Simulation summary

crystal; space group; case; theory; remark; result; lab value
rocksalt strontium monotelluride; -; -; PBEsol; -; "mass per unit volume 4.939 g/cm^3; average nearest-neighbour interatomic distance 3.307 Å; a-axis length 6.615 Å; mean Sr-site bond distance (CN = 6) 3.307 Å"; density 4.83 g/cm³ (rock-salt), a = 6.65 Å (rock salt)
Ga₂InP₂Sb; P3m1; -; PBE; -; "mass per unit volume 4.724 g/cm^3; average nearest-neighbour interatomic distance 2.504 Å; a-axis length 4.134 Å; c-axis lattice parameter 10.40 Å; mean P-site bond distance (CN = 4) 2.485 Å"; -
C₃Hf₃SnZr; P3m1; pressure: 6 GPa; PBEsol; -; "mass per unit volume 9.910 g/cm^3; average nearest-neighbour interatomic distance 2.230 Å; mean Zr-site bond distance (CN = 4) 2.721 Å"; -
ordered Sr₀.₅Ca₀.₅Mg₂Bi₂; P2/m; -; PBEsol; -; "mass per unit volume 5.787 g/cm^3; average nearest-neighbour interatomic distance 2.998 Å; a-axis length 7.745 Å; unit-cell edge length b 4.768 Å; c-axis lattice parameter 8.242 Å; angle β between the conventional lattice vectors a and c 90.08 degrees"; -
Ni₄Pt₃; C2/m; (010)-layered antiferromagnetic order; PBE; -; "mass per unit volume 14.87 g/cm^3; average nearest-neighbour interatomic distance 2.530 Å"; -
nickel monoxide; Fm3̄m; +1.2% isotropic strain within the (001) plane; PBE; "not the ground state; doubtful"; "mass per unit volume 6.741 g/cm^3; average nearest-neighbour interatomic distance 2.032 Å; minimum first-shell distance around Ni 2.032 Å; strain perpendicular to the (001) plane -3.320 %"; unstrained NiO (fcc, Fm-3m): density 6.72 g/cm³
TaWCP; P3m1; -; PBE; -; "mass per unit volume 10.47 g/cm^3; average nearest-neighbour interatomic distance 2.186 Å; a-axis length 3.463 Å; c-axis lattice parameter 6.229 Å; mean P-site bond distance (CN = 4) 2.493 Å"; -
Ca3HfCAs2; P-6m2; -; PBEsol; -; "mass per unit volume 4.662 g/cm^3; average nearest-neighbour interatomic distance 2.601 Å; a-axis length 4.108 Å; c-axis lattice parameter 11.22 Å; mean Hf-site bond distance (CN = 3) 2.372 Å"; -
NbAg3; Pm-3m; -; PBE; -; "mass per unit volume 9.466 g/cm^3; average nearest-neighbour interatomic distance 2.956 Å; a-axis length 4.181 Å; mean Ag-site bond distance (CN = 12) 2.956 Å"; -
MgCu2O3; P3m1; -; PBE; -; "mass per unit volume 4.642 g/cm^3; average nearest-neighbour interatomic distance 1.961 Å; a-axis length 3.244 Å; c-axis lattice parameter 15.65 Å; mean Cu-site bond distance (CN = 4) 1.980 Å"; -
HfZrSe4; Pmmn; -; PBE; -; "mass per unit volume 6.731 g/cm^3; average nearest-neighbour interatomic distance 2.685 Å; a-axis length 4.627 Å; unit-cell edge length b 4.631 Å; c-axis lattice parameter 13.48 Å; mean Se-site bond distance (CN = 2) 2.685 Å"; -
InGaAlAs3; P63mc; -; r2SCAN; -; "mass per unit volume 4.898 g/cm^3; average nearest-neighbour interatomic distance 2.487 Å; a-axis length 4.100 Å; c-axis lattice parameter 20.32 Å; mean As-site bond distance (CN = 4) 2.522 Å"; -
PbPd₅Sn; R3m; -; PBE; -; "mass per unit volume 11.04 g/cm^3; average nearest-neighbour interatomic distance 2.685 Å; a-axis length 4.562 Å; c-axis lattice parameter 21.47 Å; mean Sn-site bond distance (CN = 11) 2.947 Å"; -
Co₂MnPt; Pmmm; -; PBEsol; not the ground state; "mass per unit volume 13.23 g/cm^3; average nearest-neighbour interatomic distance 2.443 Å; a-axis length 2.591 Å; unit-cell edge length b 3.414 Å; c-axis lattice parameter 5.219 Å; mean Mn-site bond distance (CN = 12) 2.500 Å"; -
carborundum; P6₃/mmc; -; PBEsol; -; "mass per unit volume 3.987 g/cm^3; average nearest-neighbour interatomic distance 2.029 Å; a-axis length 2.852 Å; c-axis lattice parameter 4.740 Å; smallest separation between any silicon atom and another atom 2.029 Å"; SiC (6H, P63mc): density 3.21 g/cm³
AuAlCl4; C2/m; -; PBE+D3(BJ); -; "mass per unit volume 4.396 g/cm^3; average nearest-neighbour interatomic distance 2.397 Å; a-axis length 11.61 Å; unit-cell edge length b 3.455 Å; c-axis lattice parameter 7.052 Å; angle β between the conventional lattice vectors a and c 102.4 degrees"; -
RuSi₂; Fm3̄m; -; PBE; -; "mass per unit volume 5.711 g/cm^3; average nearest-neighbour interatomic distance 2.458 Å; a-axis length 5.676 Å; mean Ru-site bond distance (CN = 8) 2.458 Å"; -
AlN₂Y; Cm; Pm ordering, 50% unlike pairs; PBE; -; "mass per unit volume 4.142 g/cm^3; average nearest-neighbour interatomic distance 2.002 Å"; -
CdMnSeTe; P3m1; -; PBE; -; "mass per unit volume 5.061 g/cm^3; average nearest-neighbour interatomic distance 2.655 Å; a-axis length 4.438 Å; c-axis lattice parameter 14.39 Å; mean Mn-site bond distance (CN = 4) 2.674 Å"; -
wolframite-type nickel tungsten oxide; -; (001)-layered antiferromagnetic order; r2SCAN; -; "mass per unit volume 7.971 g/cm^3; average nearest-neighbour interatomic distance 1.883 Å"; -
CaCu5-type Pt₅Sr; -; -; PBEsol; -; "mass per unit volume 16.04 g/cm^3; average nearest-neighbour interatomic distance 2.750 Å; a-axis length 5.407 Å; c-axis lattice parameter 4.348 Å; mean Sr-site bond distance (CN = 18) 3.353 Å"; density 16.14 g/cm³ (Cu5Ca type), a = 5.397, c = 4.364 Å (Cu5Ca type, X-ray diffraction)
I₂K₂Na₂O; I4/mmm; -; PBEsol; -; "mass per unit volume 3.106 g/cm^3; average nearest-neighbour interatomic distance 2.584 Å; a-axis length 5.212 Å; c-axis lattice parameter 15.51 Å; d_avg (I site to first-shell neighbours) 3.097 Å"; -
ZrV3N4; Pm-3m; -; PBEsol; -; "mass per unit volume 6.596 g/cm^3; average nearest-neighbour interatomic distance 2.114 Å; a-axis length 4.227 Å; mean V-site bond distance (CN = 6) 2.114 Å"; -
ordered ZrGe₀.₅Si₀.₅O₄; I4̄; -; PBE; -; "mass per unit volume 5.475 g/cm^3; average nearest-neighbour interatomic distance 1.796 Å; a-axis length 4.838 Å; c-axis lattice parameter 10.66 Å; mean Zr-site bond distance (CN = 8) 2.226 Å"; -
AlLiLu₄S₈; F4̄3m; -; PBEsol; -; "mass per unit volume 5.325 g/cm^3; average nearest-neighbour interatomic distance 2.429 Å; a-axis length 10.73 Å; d_avg (S site to first-shell neighbours) 2.497 Å"; -
NiPtTi; Imm2; -; PBEsol; -; "mass per unit volume 12.39 g/cm^3; average nearest-neighbour interatomic distance 2.612 Å; a-axis length 2.798 Å; unit-cell edge length b 3.538 Å; c-axis lattice parameter 8.169 Å; mean Ti-site bond distance (CN = 12) 2.673 Å"; -
ordered Cd₀.₂₅Mg₀.₇₅S₀.₅Se₀.₅; P3m1; -; PBEsol; -; "mass per unit volume 3.407 g/cm^3; average nearest-neighbour interatomic distance 2.500 Å; a-axis length 4.143 Å; c-axis lattice parameter 13.36 Å; mean Mg-site bond distance (CN = 4) 2.512 Å"; -
nickel sulphide; Fm3̄m; -; PBEsol; -; "mass per unit volume 5.980 g/cm^3; average nearest-neighbour interatomic distance 2.327 Å; a-axis length 4.654 Å; mean Ni-site bond distance (CN = 6) 2.327 Å"; NiS (millerite, R3m): density 5.3 g/cm³
ordered SnMoS₀.₅Se₃.₅; P3m1; -; rev-vdW-DF2; -; "mass per unit volume 6.157 g/cm^3; average nearest-neighbour interatomic distance 2.620 Å; a-axis length 3.613 Å; c-axis lattice parameter 24.20 Å; mean Mo-site bond distance (CN = 6) 2.572 Å"; -
WSeO6; P4/mmm; -; PBE; -; "mass per unit volume 5.521 g/cm^3; average nearest-neighbour interatomic distance 1.878 Å; a-axis length 3.794 Å; c-axis lattice parameter 7.499 Å; mean Se-site bond distance (CN = 6) 1.880 Å"; -
ferrous aluminate spinel; -; uniaxial [110] strain of -1%; PBE; -; "mass per unit volume 4.191 g/cm^3; average nearest-neighbour interatomic distance 1.939 Å; minimum first-shell distance around Al 1.928 Å; maximum distance from Al to its first-shell neighbors 1.943 Å; average lateral strain 0.317 %"; unstrained FeAl2O4 (hercynite, spinel, Fd-3m): density 4.35 g/cm³
Cl₆Cs₂InLi; Fm3̄m; -; PBE; -; "mass per unit volume 3.453 g/cm^3; average nearest-neighbour interatomic distance 2.806 Å; a-axis length 10.49 Å; mean In-site bond distance (CN = 6) 2.566 Å"; -